| Crystal | System | Method | Remark | Result |
|---|---|---|---|---|
| gaseous SiH(OH) | name: hydrido(hydroxo)silicon | ωB97M-V//ωB97X-D3(BJ) | - | Si 3p contribution to the hole orbital after ionisation without geometry relaxation 44 %; Si 3s contribution to the hole orbital after ionisation without geometry relaxation 26 %; H 1s contribution to the hole orbital after ionisation without geometry relaxation 15 %; O 2p contribution to the hole orbital after ionisation without geometry relaxation 11 %; RMS radius of the orbital vacated by vertical ionization 1.6 Å |
| gaseous SiH2(OSiMe3) | name: dihydrido(trimethylsiloxo)silicon | ωB97M-V//ωB97X-D3(BJ) | - | Si 3p contribution to the hole orbital after ionisation without geometry relaxation 61 %; Si 3s contribution to the hole orbital after ionisation without geometry relaxation 13 %; O 2p contribution to the hole orbital after ionisation without geometry relaxation 12 %; H 1s contribution to the hole orbital after ionisation without geometry relaxation 9 %; hole-orbital weight outside the occupied free-atom shells (vertical ionization) 4 %; RMS radius of the orbital vacated by vertical ionization 1.7 Å |
| gaseous SiMe2(NMe2) | name: (dimethylamido)dimethylsilicon | ωB97M-V//ωB97X-D3(BJ) | - | Si 3p contribution to the hole orbital after ionisation without geometry relaxation 48 %; N 2p contribution to the hole orbital after ionisation without geometry relaxation 17 %; Si 3s contribution to the hole orbital after ionisation without geometry relaxation 13 %; H 1s contribution to the hole orbital after ionisation without geometry relaxation 9 %; C 2p contribution to the hole orbital after ionisation without geometry relaxation 6 %; hole-orbital weight outside the occupied free-atom shells (vertical ionization) 5 % |
| gaseous SiHBrI | name: bromoiodosilyl radical | ωB97M-V//ωB97X-D3(BJ) | - | Si 3p contribution to the hole orbital after ionisation without geometry relaxation 42 %; I 5p contribution to the hole orbital after ionisation without geometry relaxation 20 %; Si 3s contribution to the hole orbital after ionisation without geometry relaxation 15 %; Br 4p contribution to the hole orbital after ionisation without geometry relaxation 14 %; H 1s contribution to the hole orbital after ionisation without geometry relaxation 5 %; RMS radius of the orbital vacated by vertical ionization 2.0 Å |
| gaseous SiCl2(NEt2) | name: dichloro(diethylamido)silicon | ωB97M-V//ωB97X-D3(BJ) | - | Si 3p contribution to the hole orbital after ionisation without geometry relaxation 28 %; Si 3s contribution to the hole orbital after ionisation without geometry relaxation 23 %; Cl 3p contribution to the hole orbital after ionisation without geometry relaxation 20 %; N 2p contribution to the hole orbital after ionisation without geometry relaxation 19 %; hole-orbital weight outside the occupied free-atom shells (vertical ionization) 5 %; RMS radius of the orbital vacated by vertical ionization 1.9 Å |
| gaseous SiMeF2 | name: difluoro(methyl)silicon | ωB97M-V//ωB97X-D3(BJ) | - | Si 3p contribution to the hole orbital after ionisation without geometry relaxation 42 %; Si 3s contribution to the hole orbital after ionisation without geometry relaxation 24 %; F 2p contribution to the hole orbital after ionisation without geometry relaxation 12 %; C 2p contribution to the hole orbital after ionisation without geometry relaxation 9 %; hole-orbital weight outside the occupied free-atom shells (vertical ionization) 7 %; RMS radius of the orbital vacated by vertical ionization 1.6 Å |
| gaseous SiMe(OH) | name: hydroxo(methyl)silicon | ωB97M-V//ωB97X-D3(BJ) | - | Si 3p contribution to the hole orbital after ionisation without geometry relaxation 38 %; Si 3s contribution to the hole orbital after ionisation without geometry relaxation 28 %; C 2p contribution to the hole orbital after ionisation without geometry relaxation 14 %; O 2p contribution to the hole orbital after ionisation without geometry relaxation 9 %; hole-orbital weight outside the occupied free-atom shells (vertical ionization) 4 %; RMS radius of the orbital vacated by vertical ionization 1.7 Å |
| gaseous Co(SiH3)(CO) | name: carbonyl(silyl)cobalt | ωB97M-V//ωB97X-D3(BJ) | spin-contaminated | Si 3p contribution to the hole orbital after ionisation without geometry relaxation 56 %; Co 4s contribution to the hole orbital after ionisation without geometry relaxation 23 %; H 1s contribution to the hole orbital after ionisation without geometry relaxation 7 %; Si 3s contribution to the hole orbital after ionisation without geometry relaxation 5 %; hole-orbital weight outside the occupied free-atom shells (vertical ionization) 5 %; RMS radius of the orbital vacated by vertical ionization 1.7 Å |
| gaseous Rh(SiH3) | name: (silyl)rhodium | ωB97M-V//ωB97X-D3(BJ) | - | Si 3p contribution to the hole orbital after ionisation without geometry relaxation 37 %; Rh 5s contribution to the hole orbital after ionisation without geometry relaxation 34 %; Rh 4d contribution to the hole orbital after ionisation without geometry relaxation 18 %; hole-orbital weight outside the occupied free-atom shells (vertical ionization) 4 %; RMS radius of the orbital vacated by vertical ionization 1.8 Å |